Computed values

[r2SCAN] yttrium at the Σ9 (114)[11̄0] symmetric tilt grain boundary in bcc molybdenum, one solute atom per 0.84 nm² (remark: only its sign was checked against measurements): effect of solute on work of separation, per solute atom, Rice-Wang (positive = cohesion-enhancing, negative = embrittling), without solute rearrangement to other surface sites = -0.71 eV, change in ideal work of separation per area, solute remaining where cleavage leaves it = -0.14 J m⁻²